Calculated properties

GGA-PBEsol predicts that TaNO in C2/m (+1.6% uniaxial strain along [001], other dimensions held) (remark: doubtful) has a directionally averaged hole effective mass (harmonic mean) of 1.080 m0.